Calculated properties

| Formula | Symmetry | System | Theory | Remark | Result |
|---|---|---|---|---|---|
| gas-phase dissociative ionization e⁻ + SbHMe → SbH + CH3⁺ + 2 e⁻ | - | - | r²SCAN-D4//ωB97X-D3(BJ) | not checked against measurements | thermochemical threshold energy at 0 K 12.20 eV |
| gas-phase silylation Ru(acac)2(CO)2 + Si2H6 → Ru(SiH3)(acac)(CO)2 + SiH3OC(CH3)(CHC(CH3)(O)) | - | acac: acetylacetonate | ωB97M-V//ωB97X-D3(BJ) | - | Eckart tunneling factor at the highest transition state (100 °C) 1; Eckart tunneling factor at the highest transition state (200 °C) 1; Eckart tunneling factor at the highest transition state (300 °C) 1; Eckart tunneling factor at the highest transition state (400 °C) 1 |
| amorphous InGaZnO4 of low density (5.24 g/cm³) | - | O atom (bonded to 1 In and 2 Zn; to 2 In and 2 Zn without the defect; 1.67 Å from the defect) at interstitial H (charge -1; as a hydroxyl; nearest metals Ga at 2.5 Å, Zn at 2.5 Å, In at 2.7 Å, Zn at 3.0 Å and In at 3.1 Å) | HSE06 on r²SCAN geometries | such values missed their lab check; a learned potential made the glass; it may ionize in a larger cell; metals trap two of the electrons, and in HSE06 such forms are almost never as stable as charge +1; includes a lasting rearrangement of the glass | quadrupole coupling C_Q of ¹⁷O 2.66 MHz |
| GeSi3 | No. 115 | Li incorporated on the Si sublattice, an ordered alloy, on the 2g site with 2 Si + 2 Ge neighbours at a mean 2.38 Å | HSE | - | distance from the Li atom to its nearest neighbour, Si (charge -2) 2.35 Å; displacement of the Li atom from the lattice site (charge -2) 0.07 Å |
| dissociative ionization of gaseous Sb(SiH3)3 by electron impact to give Sb(SiH3)2 + SiH3⁺ + 2 e⁻ | - | - | PBE0-D3(BJ)//ωB97X-D3(BJ) | not checked against measurements | thermochemical threshold energy at 0 K 10.76 eV |
| a-Si:H with C_H = 10 at.% (simulation cell: H12Si108) | - | one triplet O2 molecule, at one cell's bottleneck, centred 1.32 Å from the nearest atom of the undisturbed glass, closest contact O to H 2.11 Å | PBE0-D3(BJ) on r²SCAN+rVV10 geometries | not checked against measurements; a learned potential made the glass; the search can miss sites where the gas takes an electron or reacts; for the intact gas, which may also react with the glass; the gas reacts beyond the saddle; another electronic state may be lower | barrier to permeation (highest point of the easiest path through the glass, relative to the free gas) 1.39 eV; barrier to diffusion (highest point of the easiest path through the glass, relative to the lowest site) 1.29 eV |
| RhCp(CO)2 adsorbed on Rh(111) precovered with 1.9 (Cp) per nm² | - | 1.57 nm² cell | optB88-vdW//rev-vdW-DF2 | the same calculation in rev-vdW-DF2 missed its lab check on clean surfaces; it may split as it lands | change in adsorption energy from the clean surface (positive if weaker) -0.05 eV |
| substitutional Al at a top-layer Si site of the Si-terminated tetragonal MoSi2(112) surface | - | - | RPBE on rescaled rev-vdW-DF2 geometries | the same calculation in rev-vdW-DF2 missed its lab check on pure metals | substitution energy (Al taken from solid Al, Si returned to solid Si) -0.24 eV; segregation energy (from the like site 4.4 Å deep, negative if this site is favored) -0.42 eV |
| sublimation 1/2 Ti2(C6H18N4Si)2(NMe2)4(s) → TiC10H30N6Si(g) (C6H18N4Si has SMILES CN(C)[Si]([N-2])(N(C)C)N(C)C) | - | molecular crystal, space group P-1, 1 formula unit per primitive cell | r²SCAN+rVV10//rev-vdW-DF2 | the same calculation in rev-vdW-DF2 missed its lab check on differences between like compounds | static sublimation energy (no vibrations) 328.8 kJ/mol; sublimation enthalpy at 298 K 324.8 kJ/mol |
| amorphous indium gallium zinc oxide with an atomic ratio of In:Ga:Zn = 2:3:1 | - | In atom (bonded to 5 O; 3.86 Å from the defect) at an O vacancy (charge +2; the missing O was bonded to 2 In, 1 Ga and 1 Zn; nearest metals Ga at 1.7 Å, Zn at 2.1 Å, In at 2.4 Å, In at 2.5 Å and In at 3.5 Å) | r²SCAN | such values missed their lab check, which had only other elements; a learned potential made the glass; includes a lasting rearrangement of the glass | quadrupole coupling C_Q of ¹¹⁵In 320 MHz; field-gradient asymmetry η 0.63 |
| tetragonal P42/nmc HfO2 with V substituting 3.12% of the cation sites and N substituting 1.56% of the anion sites | - | stress-free, one quasi-random Hf31VO63N cell | r²SCAN | the same calculation in r2SCAN+rVV10 missed its lab check; the tetragonal cell is distorted, and is tetragonal only on average | mean static permittivity (at fixed strain) 29.2; lowest principal static permittivity (at fixed strain) 17.9; middle principal static permittivity (at fixed strain) 32.6; highest principal static permittivity (at fixed strain) 37.2 |
| gaseous RuF2(OH)⁺ | - | triplet, cation of: difluoro(hydroxo)ruthenium | ωB97M-V//ωB97X-D3(BJ) | - | electronic energy of the quintet relative to the triplet 0.21 eV |
| gas-phase reaction Ti(OMe)4(py) → Ti(OMe)4 + pyridine | - | py: pyridine | a collision-limit estimate on ωB97M-V//PBE0-D3(BJ) | not checked against measurements; at the collision or kT/h limit | log10 of an upper bound on the high-pressure rate constant in s⁻¹ (200 °C) 13.0 |
| amorphous HfO2 between TiN(001) electrodes with 5.2 more O per nm² | - | O vacancy (2.1 Å into the amorphous HfO2 from the electrode's outer plane; nearest its centre are O at 2.3 Å, Ti at 2.4 Å and O at 2.5 Å) in a stack | PBEsol on r²SCAN geometries | atoms' shifts narrowly missed their lab check; one small model of the interface; the stack has a lower, rebuilt form | initial-state O 1s binding-energy shift caused by the defect (one atom 2.3 Å from the defect's centre) 0.23 eV; initial-state Ti 2p binding-energy shift caused by the defect (one atom 2.4 Å from the defect's centre) -0.05 eV; initial-state O 1s binding-energy shift caused by the defect (one atom 2.5 Å from the defect's centre) 0.24 eV; initial-state Hf 4f binding-energy shift caused by the defect (one atom 2.5 Å from the defect's centre) -0.07 eV; initial-state N 1s binding-energy shift caused by the defect (one atom 2.8 Å from the defect's centre) 0.21 eV; initial-state O 1s binding-energy shift caused by the defect (one atom 2.9 Å from the defect's centre) 0.09 eV |
| pristine α-Al2O3(0001) | - | surface Al atom (bonded to 5 O; 1.5 Å below the adsorbate-free surface's top heavy atom) beside reacted SiMe3(OMe) (split into C3H9OSi (on Al and O) and CH3 (on Al)), coverage 0.73 per nm² | r²SCAN ΔSCF on r²SCAN+rVV10 geometries | its lab check passed, but had no case like this; its calibration, in a metal, may not carry over; other products may be lower | core-level Al 2p3/2 binding energy (from the vacuum level of the adsorbate-free surface, calibrated to one measured line) 78.91 eV |
| 2×1-reconstructed Si(001) with a single atomic layer of Ge at the surface, otherwise H-saturated | - | reaction SiHCl* → Si* + HCl(g) (elimination from an adsorbed fragment; the group's Cl leaves with one of its own H atoms) bridging the two atoms of one dimer (Ge and Ge), 2.36 nm² cell | HSE06-D3(BJ)//r²SCAN+rVV10 with a ωB97M-V cluster correction | not checked against measurements | reaction energy (to the separated products) 2.28 eV; reaction energy (to the adsorbed products, before desorption) 2.16 eV; desorption energy of the gaseous product 0.11 eV |
| hydroxylated monoclinic HfO2(-111) surface (2.3 terminal OH/nm², 2.3 bridging OH/nm²) | - | C atom (in C12H14Hf; bonded to 3 C and Hf; C-C 1.41 to 1.49 Å, C-Hf 2.62 Å) of the adsorbed product of the step O-H* + O-Hf(MeCp)2(OMe)* → (O)2Hf(MeCp)2* + MeOH (earlier: Hf(MeCp)2Me(OMe) binds at O-H and loses Me as CH4), coverage 0.76 per nm² | HSE06 ΔSCF on r²SCAN+rVV10 geometries | its lab check passed, but had no case like this; the product may have lower forms | core-level C 1s binding energy (from the vacuum level of the adsorbate-free surface, calibrated to one measured line) 289.94 eV |
| gas-phase reaction ZnCl(NiPr2) → ZnHCl + iPrN=CMe2 | - | - | transition-state theory on CCSD(T)//PBE0-D3(BJ) | not checked against measurements | log10 of the high-pressure rate constant in s⁻¹ (200 °C) -5.6; log10 of the high-pressure rate constant in s⁻¹ (300 °C) -2.3; log10 of the high-pressure rate constant in s⁻¹ (400 °C) 0.0 |
| otherwise H-saturated Si(111) surface | - | band of the symmetric Si-Cl stretch of Cl bonded to Si (mixed with the Si-Si stretch of SiH bonded to two Cl and Si; one mode per cell) at the reacting site after the step SiH2Cl2(g) → SiHCl2* + H* (at two neighbouring top atoms (bare Si and bare Si)), 1.2 nm² cell | GGA-PBEsol | the product may have lower forms | harmonic wavenumber 525 cm-1 |
| SiH2Cl* → SiH2* + Cl* on the Si/Ti-terminated C54-TiSi2(131) surface (lattice parameters a < b < c) | - | - | RPBE//rev-vdW-DF2 | - | activation barrier from the adsorbed reactant 0.25 eV |
| gas-phase reaction SeH(NiPr2) → SeH2 + iPrN=CMe2 | - | - | r²SCAN-D4//PBE0-D3(BJ) | not checked against measurements | reaction enthalpy at 298 K -16.7 kJ/mol |
| hydroxylated (-111) face of monoclinic-phase ZrO2 bearing 4.5 bridging OH groups per square nanometer | - | surface Zr atom (bonded to 6 O and H; 1.3 Å below the adsorbate-free surface's top heavy atom) beside reacted B2H6 (rearranged), coverage 0.75 per nm² | PBEsol ΔSCF on r²SCAN+rVV10 geometries | its lab check passed, but had no case like this; other products may be lower; less sure for a transition metal in a compound | core-level Zr 3d5/2 binding-energy shift (relative to the substrate's own line) 0.37 eV |
| AlN | - | interstitial Cl | r²SCAN | - | Bader charge of the Cl atom (defect charge +1) -0.34 e; Bader charge of the Cl atom (defect charge -1) -1.02 e |
| amorphous indium gallium zinc oxide with an atomic ratio of In:Ga:Zn = 5:1:3 | - | In atom (bonded to 6 O at 2.10 to 2.52 Å), defect-free, quenched sample 1 | r²SCAN with semicore states | such values missed their lab check, which had only other elements; a learned potential made the glass | quadrupole coupling C_Q of ¹¹⁵In 287 MHz |